Calculations on Sn₂Al₂BeN₄ [P2₁] with r2SCAN+rVV10 yield an E_f of -0.92 eV per atom.